DFT results

formula, symmetry, system, theory, remark, result
a-InGaZnO (In:Ga:Zn = 2:1:2), -, "Zn atom (with a share of the trapped electrons; neighbours O at 1.88, 2.03 and 2.26 Å; nearest metal Zn at 2.45 Å; 1.56 Å from the defect) at an O vacancy (charge 0; the missing O was bonded to 1 In and 3 Zn; nearest metals Zn at 1.5 Å, Zn at 1.6 Å, In at 2.0 Å, Zn at 3.1 Å and Ga at 3.6 Å)", LAK ΔSCF on r2SCAN geometries, not checked against measurements; a learned potential made the glass, core-level Zn 2p binding-energy shift (relative to its element's mean in the defect-free film) -0.02 eV
gaseous (CF3CO)2O, -, name: trifluoroacetic anhydride, ωB97X-D3(BJ), -, zero-point energy 1.459 eV
BH3 on a Si(100)-(2×1) slab whose dimer atoms each carry one H, -, "coverage 0.85 per nm², intact", r2SCAN+rVV10, -, deformation energy of the surface 0.33 eV; deformation energy of the adsorbate 0.51 eV; interaction energy of the deformed adsorbate and surface -1.70 eV; nonlocal dispersion term of the adsorption energy -0.12 eV; zero-point energy change on adsorption 0.12 eV; highest harmonic wavenumber of the adsorbate 2614 cm-1
a-InGaZnO (In:Ga:Zn = 2:3:1), -, "In atom (bonded to 6 O at 2.09 to 2.31 Å), defect-free, quenched sample 1", LAK on r2SCAN geometries, "such values missed their lab check, which had only other elements; a learned potential made the glass", quadrupole coupling C_Q of ¹¹⁵In 214 MHz
fragmentation of an isolated Ru(CO)3(PF3) molecule into Ru(CO)2(PF3)⁻ and CO upon electron attachment, -, -, B2GP-PLYP-D3(BJ)//ωB97X-D3(BJ), not checked against measurements, thermochemical threshold energy at 0 K -0.35 eV
MoCl adsorbed on Mo(110) with an N precoverage of 7.1 nm⁻², -, 1.12 nm² cell, r2SCAN+rVV10//rev-vdW-DF2, the same calculation in rev-vdW-DF2 missed its lab check on clean surfaces, "formation energy (against Mo(s), HCl(g) and H2(g)) -0.96 eV; change in adsorption energy from the clean surface (positive if weaker) -0.15 eV"
the gas-phase dissociative electron attachment e⁻ + GeMeF2 → GeF2⁻ + CH3, -, -, B2GP-PLYP-D3(BJ)//ωB97X-D3(BJ), not checked against measurements, thermochemical threshold energy at 0 K 0.26 eV
wurtzite-type AlN with indium substituted on 33.3% of the cation sites, -, "(0001) film at +3% biaxial strain, one quasi-random Al32In16N48 cell", r2SCAN+rVV10, -, density 4.720 g/cm³; effective polar phonon frequency (perpendicular to c) 542 cm-1; effective polar phonon frequency (along c) 511 cm-1
Zn2SnO4, P4122, "interstitial K, with the pure elements as reservoirs", r2SCAN with HSE06 band edges, a lower state may be missing; not checked against measurements, formation energy with Fermi level in mid gap 0.93 eV; most stable charge with Fermi level in mid gap 1 e
gaseous AlFCl2, -, name: dichlorofluoroaluminium, r2SCAN-D4//ωB97X-D3(BJ), not checked against measurements, vertical electron affinity 0.18 eV; adiabatic electron affinity 1.35 eV; anion vertical detachment energy 2.57 eV
a-HfO2 slab with 6.7 surface OH per nm², -, "reaction O-[C3H9Si]* + MoCl5 → O-MoCl4* + [C3H9Si]Cl at a full inhibitor layer of (dimethylamino)trimethylsilane (bound by SiMe3(NMe2) + H* → SiC3H9* + C2H7N; 2.5 per nm²), 1.19 nm² cell", optB88-vdW//r2SCAN+rVV10, not checked against measurements; an unconfirmed saddle; one patch of a glass that a learned potential made; other bonds change too, transition-state energy (relative to the separated reactants) 0.61 eV; activation barrier (from the adsorbed state) 1.53 eV
gas-phase dissociation TaEtCl⁻ → TaEt⁻ + Cl, -, -, ωB97M-V//ωB97X-D3(BJ), not checked against measurements; a ground state's spin is unsure, dissociation energy at 0 K 5.49 eV
Ru(0001)-(2×2) with 0.25 ML of O in hcp sites, -, "surface Ru atom (bonded to 9 Ru, and to Cl of the adsorbate; 1.2 Å below the adsorbate-free surface's top heavy atom; one of 4 alike) beside reacted MoCl5 (split into Cl4Mo (on Ru) and Cl (on Ru)), coverage 0.99 per nm²", r2SCAN ΔSCF on r2SCAN+rVV10 geometries, "its lab check passed, but had no case like this; other products may be lower", "core-level Ru 3d5/2 binding energy (from the Fermi level, calibrated to one measured line) 279.58 eV; core-level Ru 3d5/2 binding-energy shift (relative to the substrate's own line) -0.42 eV; initial-state part of the Ru 3d5/2 shift (relative to the substrate's own line) -0.35 eV; final-state (screening) part of the Ru 3d5/2 shift (relative to the substrate's own line) -0.07 eV"
amorphous Ga-Zn mixed oxide with a molar Ga-to-Zn ratio of 5:1, -, "Ga atom (neighbours O at 1.83, 1.85, 1.87 and 1.89 Å; nearest metal Ga at 3.07 Å; 4.64 Å from the defect) at an O vacancy (charge +1; the missing O was bonded to 3 Ga; nearest metals Ga at 1.8 Å, Ga at 1.9 Å, Ga at 2.5 Å, Zn at 3.1 Å and Ga at 3.4 Å)", DFT (r2SCAN), a learned potential made the glass; this form is never the stable one in HSE06, net s spin on the atom (in its PAW sphere) 0.003 electrons; net p spin on the atom (in its PAW sphere) 0.004 electrons; net d spin on the atom (in its PAW sphere) 0.001 electrons
neutral H atom interacting with a neutral Ge atom in vacuum, -, lowest electronic state found, scalar-relativistic r2SCAN, -, energy of the next electron configuration found above the lowest (0.45 Å apart) 0.92 eV; energy of the next electron configuration found above the lowest (0.5 Å apart) 0.74 eV; energy of the next electron configuration found above the lowest (0.6 Å apart) 0.29 eV; energy of the next electron configuration found above the lowest (0.7 Å apart) 0.16 eV; energy of the next electron configuration found above the lowest (0.8 Å apart) 0.54 eV; energy of the next electron configuration found above the lowest (0.9 Å apart) 0.84 eV
reaction of adsorbed Mo(NH)Cl4 with adsorbed H to produce adsorbed Mo(NH)Cl3 and HCl on the Mo/N-terminated (001) surface of β-Mo2N, -, -, r2SCAN+rVV10//rev-vdW-DF2, this method puts whole depositions too far uphill; the program warned about an electronic state, reaction energy (each species adsorbed separately) 1.34 eV
gas-phase dissociation Ir(EtCp)(CO)⁺ → Ir(EtCp)⁺ + CO, -, -, ωB97M-V//ωB97X-D3(BJ), not checked against measurements, dissociation energy at 0 K 2.32 eV
N on O's site in amorphous InGaZnO4 (cooled at 270 K/ps), -, "at an O site originally bonded to Ga at 1.90 Å, Ga at 2.04 Å, In at 2.12 Å, In at 2.30 Å, Fermi level at the conduction band minimum, against ½N2 and ½O2", hybrid DFT (HSE06), "a learned potential made the glass; not checked against measurements, and a related check on crystals missed; one site in one model", formation energy (charge +1) 5.18 eV; formation energy (charge -1) 4.02 eV
amorphous indium zinc oxide (In:Zn = 1:3 in atomic ratio) with interstitial hydrogen, -, "153-atom sample no. 3, Fermi level at the conduction band minimum, against ½H2", HSE06 (relaxed in HSE06), a learned potential made the glass; not checked against measurements, "formation energy at the most stable site (charge +1) -1.64 eV; formation energy at the most stable site (charge -1, counting only the hydride at -1) 0.91 eV"
bare TiN(100), -, "recoil ejection of N from the surface, kick 50° from the outward normal at a random open azimuth to the N atom, which has 5 N-Ti bonds to the surface and is outermost, 0.71 nm² cell at 0 K", RPBE on r2SCAN geometries, not checked against measurements, frozen-atom removal energy (to take neutral N far away with every atom frozen) 7.87 eV
a-InGaZnO (In:Ga:Zn = 2:1:1), -, "O atom (bonded to 1 In, 1 Ga and 1 Zn; 3.36 Å from the defect) at an O vacancy holding one H (charge -1; as H on metal; the missing O was bonded to 2 In and 2 Zn; nearest metals Zn at 1.5 Å, Zn at 2.1 Å, In at 2.5 Å, In at 2.5 Å and In at 2.9 Å)", DFT (r2SCAN), "not checked against measurements; a learned potential made the glass; it may ionize in a larger cell; metals trap two of the electrons, and in HSE06 such forms are almost never as stable as charge +1; includes a lasting rearrangement of the glass; without the cell's charged background, about 0.2 eV higher per unit of positive charge; with the core hole its sign may differ", initial-state O 1s binding-energy shift (relative to its element's mean in the defect-free film) -0.22 eV; initial-state O 1s binding-energy shift (relative to the same atom without the defect) -0.03 eV
gas-phase formation of SiH2ClN(CH3)2 and BHCl2 from SiH3N(CH3)2 and BCl3 via ligand exchange, -, -, transition-state theory with Eckart tunneling on r2SCAN-D4//ωB97X-D3(BJ), not checked against measurements, "log10 of the rate constant in cm³ molecule⁻¹ s⁻¹ (100 °C, high-pressure limit) -20.7; log10 of the rate constant in cm³ molecule⁻¹ s⁻¹ (200 °C, high-pressure limit) -19.5; log10 of the rate constant in cm³ molecule⁻¹ s⁻¹ (300 °C, high-pressure limit) -18.8; log10 of the rate constant in cm³ molecule⁻¹ s⁻¹ (400 °C, high-pressure limit) -18.2"
IrAl, Pm-3m, "O atoms randomly occupying interstitial sites, 6.1 per 100 lattice sites, atoms at rest, averaged over directions", r2SCAN + Kubo-Greenwood on PBEsol geometries, "not checked against measurements; spin-orbit coupling, which is left out, would probably raise it; a cell changed shape, which a film might not allow; not fully relaxed", residual resistivity 159 μΩ cm; residual resistivity per defect concentration 26 μΩ cm per % of sites
SiH(NMe2)3 adsorbed on bare Cu(111), -, "coverage 1.14 per nm², intact", r2SCAN+rVV10, -, deformation energy of the surface 0.02 eV; deformation energy of the adsorbate 0.21 eV; interaction energy of the deformed adsorbate and surface -1.35 eV; nonlocal dispersion term of the adsorption energy -0.72 eV